Computed values

acid hydrolysis of the Si–N bond in the silicon nitride cluster model Si(OH)3-NH2 by H3O⁺ in aqueous solution, 1 further explicit water, etchant at 1 mol/L, associative path by ωB97M-V/SMD//B3LYP-D4 (remark: this method missed its lab check; with so few waters the separated reactants lie too high, so the etchant seems too reactive; ωB97M-V's Si-N barriers are far below those from measured etch rates) => gas-phase electronic component of the free-energy barrier at 25 °C 71.2 kJ mol⁻¹, contribution of implicit solvation to the free energy of activation at 25 °C -16.5 kJ mol⁻¹, ZPE contribution to ΔG‡ at 25 °C -14.3 kJ mol⁻¹, ΔH_therm contribution to ΔG‡(25 °C) 2.5 kJ mol⁻¹, activation entropy term −TΔS‡ at 25 °C -6.8 kJ mol⁻¹
reaction in which H2O2 in water oxidizes the gallium–antimony bond of the GaSb model cluster Ga(OH)2(H2O)-SbH2, extra explicit H2O: 3, etchant: 1 mol/L, reaction type: multistep oxidation by ωB97M-V/SMD//B3LYP-D4 (remark: this method missed its lab check; B3LYP-D4 and ωB97M-V disagree, so the saddle may be misplaced; probably too high, as this functional overestimates saddles with a long O-O bond; the metal has fewer neighbors than in many solids, so may react far more easily than its film; the metal may hold too few waters; ωB97M-V's barriers on metals are below measured ones) => gas-phase electronic component of the free-energy barrier at 25 °C -36.1 kJ mol⁻¹, contribution of implicit solvation to the free energy of activation at 25 °C 82.7 kJ mol⁻¹, ZPE contribution to ΔG‡ at 25 °C 2.9 kJ mol⁻¹, ΔH_therm contribution to ΔG‡(25 °C) -3.3 kJ mol⁻¹, activation entropy term −TΔS‡ at 25 °C 62.3 kJ mol⁻¹
the aqueous cleavage of the Si-N bond of Si(OSiH3)(NH2)2-NHSiH3 (a cluster model of silicon oxynitride) by water, 3 further explicit waters, in pure water, associative path by ωB97M-V/SMD//B3LYP-D4 (remark: this method missed its lab check; ωB97M-V's Si-N barriers are far below those from measured etch rates) => gas-phase electronic component of the free-energy barrier at 25 °C 34.1 kJ mol⁻¹, contribution of implicit solvation to the free energy of activation at 25 °C -0.7 kJ mol⁻¹, ZPE contribution to ΔG‡ at 25 °C 3.1 kJ mol⁻¹, ΔH_therm contribution to ΔG‡(25 °C) -1.5 kJ mol⁻¹, activation entropy term −TΔS‡ at 25 °C 48.7 kJ mol⁻¹
aqueous cleavage of the Si-N bond of Si(NH2)2(OH)-NHSiH3 (a cluster model of silicon nitride) by acetic acid, microsolvated by 3 extra waters, 1 mol/L etchant, associative route by ωB97M-V/SMD//B3LYP-D4 (remark: this method missed its lab check; probably overstates the barrier, as another protonated group would leave first; ωB97M-V's Si-N barriers are far below those from measured etch rates) => gas-phase electronic component of the free-energy barrier at 25 °C 51.5 kJ mol⁻¹, contribution of implicit solvation to the free energy of activation at 25 °C 5.4 kJ mol⁻¹, ZPE contribution to ΔG‡ at 25 °C -7.9 kJ mol⁻¹, ΔH_therm contribution to ΔG‡(25 °C) -4.3 kJ mol⁻¹, activation entropy term −TΔS‡ at 25 °C 13.0 kJ mol⁻¹
Si–Si bond rupture in aqueous medium with HCl as the etching species (silicon represented by the cluster Si(SiH3)(OH)2–SiH3), 3 additional explicit water molecules, 1 M preassociated etchant, direct pathway without adduct formation by ωB97M-V/SMD//B3LYP-D4 (remark: this method missed its lab check) => gas-phase electronic component of the free-energy barrier at 25 °C 42.2 kJ mol⁻¹, contribution of implicit solvation to the free energy of activation at 25 °C 17.3 kJ mol⁻¹, ZPE contribution to ΔG‡ at 25 °C -0.1 kJ mol⁻¹, ΔH_therm contribution to ΔG‡(25 °C) 1.7 kJ mol⁻¹, activation entropy term −TΔS‡ at 25 °C 45.4 kJ mol⁻¹
aqueous Zr–N bond scission via acid hydrolysis with H3O⁺ in a Zr(OH)3-NH2 cluster representing the oxidized surface of zirconium nitride, 3 extra explicit H2O, [etchant] = 1 M, hydrolysis pathway by ωB97M-V/SMD//B3LYP-D4 (remark: this method missed its lab check; the metal has fewer neighbors than in many solids, so may react far more easily than its film; the metal may hold too few waters; ωB97M-V's barriers on metals are below measured ones) => gas-phase electronic component of the free-energy barrier at 25 °C 92.0 kJ mol⁻¹, contribution of implicit solvation to the free energy of activation at 25 °C -37.7 kJ mol⁻¹, ZPE contribution to ΔG‡ at 25 °C -1.6 kJ mol⁻¹, ΔH_therm contribution to ΔG‡(25 °C) -1.7 kJ mol⁻¹, activation entropy term −TΔS‡ at 25 °C 3.3 kJ mol⁻¹
Si-H scission by F⁻(aq) (SiGe model cluster: Si(GeH3)2(OH)-H), microsolvated by 3 extra waters, 1 mol/L etchant, associative route by ωB97M-V/SMD//B3LYP-D4 (remark: this method missed its lab check; rough, as its top isn't a saddle) => gas-phase electronic component of the free-energy barrier at 25 °C -35.7 kJ mol⁻¹, contribution of implicit solvation to the free energy of activation at 25 °C 64.0 kJ mol⁻¹, ZPE contribution to ΔG‡ at 25 °C -1.2 kJ mol⁻¹, ΔH_therm contribution to ΔG‡(25 °C) -3.9 kJ mol⁻¹, activation entropy term −TΔS‡ at 25 °C 64.8 kJ mol⁻¹
the aqueous cleavage of the Si-N bond of SiH(OH)2-NHSiH3 (a cluster model of silicon nitride) by HF, 3 further explicit waters, etchant at 1 mol/L, associative path by ωB97M-V/SMD//B3LYP-D4 (remark: this method missed its lab check; ωB97M-V's Si-N barriers are far below those from measured etch rates) => gas-phase electronic component of the free-energy barrier at 25 °C -16.7 kJ mol⁻¹, contribution of implicit solvation to the free energy of activation at 25 °C -7.1 kJ mol⁻¹, ZPE contribution to ΔG‡ at 25 °C 17.9 kJ mol⁻¹, ΔH_therm contribution to ΔG‡(25 °C) -2.1 kJ mol⁻¹, activation entropy term −TΔS‡ at 25 °C 55.5 kJ mol⁻¹